harmonic transition-state theory on r2SCAN+rVV10//rev-vdW-DF2 predicts that the reaction Cu(Me-amd)* → Cu* + Me-amd* on Al-terminated θ-CuAl2(001) precovered with 16.4 H per nm² (1.46 nm² cell, Me-amd: N,N'-dimethylacetamidinate) (remark: the same calculation in rev-vdW-DF2 missed its lab check on clean surfaces' barriers; the surface itself rearranges; the layer rearranges into a higher form than its reference, and a lower one may exist; an adsorbed state may be short-lived; it may split as it lands; the saddle has no imaginary mode on a rigid slab; the search may have missed a lower arrangement of the layer; may include a further rebuilding of the surface; may be too fast, as any rise to the separated fragments isn't counted) has a log10 of the rate constant of the forward reaction in s⁻¹ at 200 °C of 11.6, a log10 of the rate constant of the forward reaction in s⁻¹ at 300 °C of 11.8 and a log10 of the rate constant of the forward reaction in s⁻¹ at 400 °C of 12.0.